Simulation summary

phonons at Γ and the response to a field (r²SCAN+rVV10) gives CuIn5Te8 in I-4m2 (temperature: 600, bands: hse06, carriers: holes, doping: 19) an ε_s (AMSET input) of 13.0 and an effective polar phonon frequency in energy units of 16 meV.